First-principles data

crystal; symmetry; method; calculated largest eigenvalue gap in the neighborhood of the Fermi level [eV]; calculated gap between the highest occupied and lowest unoccupied levels [eV]
W2SSeTe2; P3m1; DFT (LDA); 0.315; 0.315